First-principles data

With HSE06-D3(BJ)//r2SCAN+rVV10, we obtain for the ligand transfer F* + MoO2Cl2 → Cl* + MoO2FCl, which hands Cl to a top La atom (originally bonded to 9 F) on LaF3 surface with (0001) orientation (1.33 nm² surface cell) (remark: not checked against measurements) an adsorption energy E_ads prior to reaction, with negative values for exothermic adsorption of -1.46 eV.
With r2SCAN+rVV10, we obtain for Mo-site-doped 2H-MoSe2 (P63/mmc) with an atomic ratio Ru/(Mo + Ru) of 4.17% (6.7×10²⁰ cm⁻³) (bulk layered crystal, periodic array of neutral dopants, at the undoped r2SCAN+rVV10 lattice, a competing form, site symmetry -6m2) (remark: not checked against measurements) an energy relative to the preferred form with site symmetry mm2 of 0.20 eV, a mean NN distance dNN of Ru of 2.494 Å, a shift of Ru away from its nominal lattice site of 0.00 Å and a net magnetic moment per dopant of 1.99 μB.
Calculations on diffusion of the pair of substitutional Cu and a vacancy on Ni sites along the Σ9 (221)[1-10] symmetric tilt grain boundary in CsCl-type NiAl with RPBE (remark: not checked against measurements) yield a segregation energy of the defect from the NiAl lattice interior (negative = trapped at the boundary) of -0.53 eV.
Calculations on Cu(dmap)2 adsorbed on Al-terminated θ-CuAl2(001) precovered with 16.4 H per nm² (1.83 nm² cell, dmap: 1-dimethylamino-2-propoxide) with rev-vdW-DF2 (remark: the surface itself rearranges; a bond is so stretched that an adsorbate may be little more than its pieces; the layer rearranges into a higher form than its reference, and a lower one may exist; an adsorbed state may be short-lived; it may split as it lands; may include a further rebuilding of the surface) yield a ΔΦ_ads of -2.02 eV and a highest-frequency harmonic mode of the adsorbate of 3080 cm^-1.
With r2SCAN on r2SCAN+rVV10 geometries, we obtain for the reaction Si-CH3 + CH3OH → Si-OCH3 + CH4 of one molecule with one Si-CH3 bond in organosilicate glass (SiCOH) with CH3/Si = 1 (Si22C22O33H66 model) (scission of a representative 1.86 Å bond, with 2 O and 2 C around the attacked silicon and 3 H and 1 Si around the leaving carbon, whose other bonds lie 110°, 111° and 112° from it) (remark: the same calculation in r2SCAN+rVV10 missed its lab check on reaction energies; the glass is a bond-switching model) a reaction energy (relative to the gas-phase molecule and pristine glass, by-product in the gas phase, negative if exothermic) of -1.25 eV.
With PBEsol, we obtain for the band of the B-O stretch of O bonded to B and Si (one mode per cell) at the reacting site after the step O-SiMe3* + BCl3 → O-BCl2* + SiMe3Cl (earlier: SiMe3(NMe2) binds at O-H and loses NMe2 as HNMe2) on hydroxylated (101) face of α-cristobalite SiO2 with 4.9 OH nm⁻² present as single silanols (cell area 1.6 nm²) (remark: such values missed their lab check in r2SCAN+rVV10; the product may have lower forms) a vibrational frequency in the harmonic approximation of 1410 cm^-1.
Calculations on the vapor-phase conversion of Co(CH2CHCH2)(CO)2 and N2O to CoO(CH2CHCH2)(CO)2 and N2 via oxygen transfer with r2SCAN-D4//ωB97X-D3(BJ) (ωB97X-V for some structures) (remark: the same calculation in ωB97M-V missed its lab check on activation energies; spin-contaminated; a far lower saddle may exist) yield an enthalpy of activation at 298 K (singlet pathway, from separated reactants) of 124.0 kJ/mol.
Calculations on a defect pair of an indium dopant on a tin site and an antimony dopant on a tin site in rutile SnO2 [P42/mnm, #136] (q = +1, S = 1/2, approximate Cs symmetry) with DD-PBE0 on HSE06 geometries yield a summed spin population Σρ(In) of 0.00 electrons, a summed spin population Σρ(O) of 1.02 electrons, a summed spin population Σρ(Sb) of 0.00 electrons and a summed spin population Σρ(Sn) of -0.01 electrons.
With r2SCAN ΔSCF on r2SCAN+rVV10 geometries, we obtain for a C atom (in C4H10Ga; bonded to 2 H, C and Ga; one of 2 alike) of reacted GaEt3 (split into C4H10Ga (on O) and C2H5CuO (with CuO from the slab, with no bond to the surface)) on clean Cu2O(111) surface (surface coverage 0.81 nm⁻²) (remark: not checked against measurements; another termination may be more stable; the surface is metastable, as it has a lower form; includes a rearrangement of the slab; other products may be lower) a C 1s BE shift from C bonded to 2 H, C and Ga in gaseous GaEt3 of -0.67 eV, a C 1s CLS initial-state part vs C with 2 H, C and Ga neighbours in gaseous TEGa of 0.75 eV and a final-state (screening) part of the C 1s shift (relative to C bonded to 2 H, C and Ga in gaseous GaEt3) of -1.42 eV.
With HSE06, we obtain for a chromium dopant on a zirconium site in m-ZrO2 (charge -1, spin 3/2, about C1 symmetry, nucleus: Cr with 6 O at 1.93 to 2.23 Å, part of the defect and with the most spin) a ∫(ρ↑ − ρ↓) dV over the atom's Voronoi cell of 2.891 electrons, a s-projected spin magnetization within the atom's PAW sphere of 0.023 electrons, a PAW-sphere p spin population of the atom of 0.024 electrons and a Nd↑ − Nd↓ in the atom's PAW sphere of 2.842 electrons.
With TASK, we obtain for O interstitial near the amorphous Al2O3/amorphous InGaZnO4 interface (within amorphous InGaZnO4, 4.4 Å off interface 1, attached to 2 O in charge state q = +2, to 2 Ga and 1 Zn in charge state q = -2) (remark: one site in one model; the defect moves or rebonds away from this site; not converged with the cell's size; its depth differs with its charge; the same calculation in HSE06 missed its lab check) an effective correlation energy U for defect charge q = 0 of 0.93 eV.
Calculations on an ordered substitutional alloy with Sb occupying 1/16 of the Ge sites in Ge [Fd-3m, #227] (electrically neutral R3m cell of Ge15Sb, tensile test along [111], fully relaxed apart from the imposed strain) with r2SCAN yield a stored elastic energy at 15% elongation of 139.7 meV per atom, a stored elastic energy at 17.5% elongation of 181.8 meV per atom, a stored elastic energy at 20% elongation of 224.5 meV per atom and a stored elastic energy at 22.5% elongation of 262.7 meV per atom.
Calculations on the reaction SiH4(g) → SiH3* + H* (dissociative adsorption) at the two atoms of one dimer (bare Si and bare Si) on otherwise H-terminated 3C-SiC(001)-(2×1) surface (1.52 nm² surface cell) with r2SCAN+rVV10 (remark: this method missed its lab check on barriers) yield a ΔE‡ (from the adsorbed state) of 0.14 eV, an apparent barrier referenced to separated reactants of -0.38 eV, an Ea,rev of 2.70 eV and an energetic span δE, max(Ej − Ei) with state j after state i of 0.14 eV.
With rev-vdW-DF2, we obtain for the Si(CH3)3(OC(CH3)(CHC(CH3)(O))) adsorbate on the (111) surface of platinum (remark: this method missed its lab check) a ΔE_ads (negative for stable adsorption) of -1.81 eV and a formation energy relative to CH4(g), H2O(g), SiH4(g) and H2(g) of 3.89 eV.
With r2SCAN+rVV10, we obtain for PH3 adsorbed on fluorinated bixbyite Y2O3(111) with 9.3 F per nm² (adsorbed without dissociation, 0.52/nm²) (remark: one of several forms of this termination) a shortest P(adsorbate)-Y(surface) bond length of 3.05 Å and a largest-magnitude change in P-H bond length on adsorption (signed) of -0.007 Å.
Calculations on RhCl(PF3)2* dissociation into RhCl(PF3)* and PF3* on Cl-precovered Rh(211) (5.6 Cl/nm²) (surface cell area 1.78 nm²) with harmonic transition-state theory on r2SCAN+rVV10//rev-vdW-DF2 (remark: the same calculation in rev-vdW-DF2 missed its lab check on clean surfaces' barriers; a bond is so stretched that an adsorbate may be little more than its pieces; an adsorbed state may be short-lived; it may split as it lands; the slab's lower magnetic state isn't used; may be too fast, as any rise to the separated fragments isn't counted) yield a log10(kf/s⁻¹) at 200 °C of 11.6, a log10(kf/s⁻¹) at 300 °C of 11.7 and a log10(kf/s⁻¹) at 400 °C of 11.7.
Calculations on a W atom (bonded to 3 O at 2.07 to 2.29 Å and 6 W at 2.71 to 3.31 Å; bonded to the added O; in the electrode's outer plane) at interstitial O (1.3 Å outside the electrode's outer plane) in a stack of amorphous HfO2 between W(110) electrodes with 6.2 more O per nm² with PBEsol ΔSCF on r2SCAN geometries (remark: atoms' shifts narrowly missed their lab check; one small model of the interface; the stack has a lower, rebuilt form; includes a wider rearrangement of the stack) yield a W 4f chemical shift relative to the same atom in the absence of the defect of 0.46 eV, an initial-state component of the W 4f CLS vs. the same atom in the defect-free cell of 0.46 eV and a W 4f chemical shift due to final-state effects, relative to the same atom in the defect-free system of 0.00 eV.
With rev-vdW-DF2//r2SCAN+rVV10, we obtain for the removal of one surface atom as Ag(g) on initially bare Ag(111), after adsorbing 3.5 O per nm² (0.86 nm² cell) (remark: not checked against measurements; an upper bound) a lowest-energy removal cost among the sites examined, any ligands taken off the surface of 3.25 eV.
With ωB97M-V//r2SCAN+rVV10, we obtain for the ligand transfer F* + SiHCl(CH3)2 → Cl* + SiHF(CH3)2, which hands Cl to a top Pb atom (originally bonded to 7 F) on (111) crystal plane of beta-phase PbF2, as a surface (1.35 nm² surface cell) (remark: r2SCAN+rVV10 missed its lab check on barriers; may include a rearrangement of the surface) a barrier for the reverse step, starting from the adsorbed products of 1.23 eV.
With LDA on r2SCAN+rVV10 geometries, we obtain for a freestanding (110) film of cubic-phase CeO2 (fluorite, space group Fm-3m) with a thickness of 8 cation layers (each surface carrying 2 added HCl per 42 Å²) (remark: not checked against measurements) a γ_surf (mean of both faces, relative to the crystal and free HCl at 0 K) of -0.01 J/m2, a film energy relative to the bulk cubic (fluorite, Fm-3m) phase and free HCl molecules at 0 K of -4.6 meV per cation and an E_ads per HCl on the clean slab (negative if exothermic) of -1.761 eV.
With transition-state theory with Eckart tunneling on PBE0-D3(BJ)//ωB97X-D3(BJ), we obtain for the gas-phase oxidative addition of SiH2Cl2 to CoH(PF3)3 to form CoH(SiH2Cl)Cl(PF3)3 (remark: the same calculation in ωB97M-V missed its lab check on rates; overstated, as the saddle lies below the reactants; may be far slower at low pressure) a base-10 logarithm of the limiting high-pressure rate constant k∞ in cm³ molecule⁻¹ s⁻¹ at 100 °C of -14.6, a base-10 logarithm of the limiting high-pressure rate constant k∞ in cm³ molecule⁻¹ s⁻¹ at 200 °C of -15.0, a base-10 logarithm of the limiting high-pressure rate constant k∞ in cm³ molecule⁻¹ s⁻¹ at 300 °C of -15.2 and a base-10 logarithm of the limiting high-pressure rate constant k∞ in cm³ molecule⁻¹ s⁻¹ at 400 °C of -15.3.
Calculations on IrCl3* on NH-precovered Ir(111), 7.8 NH nm⁻² (surface cell area 1.03 nm²) with RPBE//rev-vdW-DF2 (remark: the same calculation in rev-vdW-DF2 missed its lab check on clean surfaces; the layer rearranges into a higher form than its reference, and a lower one may exist; an adsorbed state may be short-lived; it may split as it lands; the layer has a lower arrangement that the search missed) yield a coverage-induced change in adsorption energy from the clean surface (positive if weaker) of 0.70 eV.
With ωB97M-V//ωB97X-D3(BJ), we obtain for the protonolysis reaction RuOF4(g) + HI(g) → RuOF3I(g) + HF(g) a κ_Eckart (highest TS, 100 °C) of 1.5, a κ_Eckart (highest TS, 200 °C) of 1.3, a κ_Eckart (highest TS, 300 °C) of 1.2 and a κ_Eckart (highest TS, 400 °C) of 1.1.
With r2SCAN on HSE06 geometries, we obtain for O on N's site next to Si on Al's site in wurtzite AlN [P63mc] (charge +1, spin 1/2, about Cs symmetry, nucleus: Al with 4 N at 1.87 to 1.90 Å, 6.38 Å from the atom with the most spin, mean of 2 alike) (remark: this charge is never the stable one; rough, as it's sensitive to the k-mesh; the isotropic part lacks core polarization) a ²⁷Al isotropic hyperfine coupling constant of 6.44 MHz and a ²⁷Al dipolar hyperfine coupling b (A∥ = a_iso + 2b) of -0.14 MHz.